[PBE] hexagonal NiHf6Sb2 [P-62m], +1% biaxial strain parallel to (0001), zero out-of-plane strain: density of states within about 0.2 eV of the Fermi energy = 0.552 states/eV per atom